Simulation summary

crystal	space group	case	functional	atomic volume [Å³/atom]
Ag2BGaSSe3	P1	+1% biaxial strain in the (001) plane	MACE-MPA-0 (machine-learned potential)	22
Ti-Pt-Pd compound TiPtPd2	Cmcm	-	GGA-PBEsol	15
As2In6PSb3	P3m1	-	r2SCAN+D4	31
InSbSeTe2	C2/m	-	LDA	29
GaIO6Sn	P312	-	BLYP	14
silver bismuth selenide (AgBi3Se6)	P-1	-	vdW-DF3-opt1	27
Co-Cu-Al compound CoCuAl2	P4/mmm	-	LDA	12
cesium rubidium telluride (CsRbTe)	P42/mmc	-	rSCAN	57
ordered SnPbSTe0.5Se0.5	Pm	-	LDA	27
Ga3AlP2Sb2	Cmm2	-	LDA	24
Au5PSi	P4/mmm	-	MACE-MPA-0 (machine-learned potential)	18
ordered InGa0.5Al0.5Sb0.5As2.5	Cm	+1.5% uniaxial strain along [001]	BEEF-vdW	28